Task: estimate the r2SCAN result for Fr$_4$NaHg$_3$F$_{12}$ [Im$\bar{3}$m].
Answer: shortest Hg–F bond length 2.19 angstrom, shortest Na–F bond length 2.40 angstrom and shortest Fr–F bond length 3.24 angstrom

Task: estimate the r2SCAN result for ZrTi$_2$Al$_2$ [P4/mbm].
Answer: bulk modulus B$_0$ 107 GPa

Task: estimate the r2SCAN result for TiNiZn$_2$ [I4/mmm].
Answer: reflectance at 450 nm 47 %, reflectance at 550 nm 49 %, reflectance at 633 nm 52 % and reflectance at 650 nm 52 %

Task: estimate the r²SCAN+U result for NaPuMoO$_4$(SeO$_4$) [I$\bar{4}$].
Answer: shortest Se–O bond length 1.65 angstrom, shortest Mo–O bond length 1.78 angstrom, shortest Pu–O bond length 2.41 angstrom and shortest Na–O bond length 2.53 angstrom

Task: estimate the r²SCAN+rVV10 result for LiSnN [C2/m].
Answer: Sn 5s partial density of states at the Fermi level per eV per Sn atom 0.038, Sn 5p partial density of states at the Fermi level per eV per Sn atom 0.034 and N 2p partial density of states at the Fermi level per eV per N atom 0.024

Q: What does r2SCAN give for Mn$_2$Pd$_3$Pt$_7$ [Fmmm]?
A: The DOS at the Fermi level (SOC included) is 1.06 per eV per atom.

Q: What does r²SCAN+rVV10 give for Ag2ReCl7 [C2/c]?
A: The magnetic moment at the Ag site is -0.09 μB and the magnetic moment at the Re site is 1.41 μB.

Q: What does r2SCAN give for Ba5Ru2O9(O2) [C2/c]?
A: The stiffness matrix element C$_{46}$ is 2.9 GPa.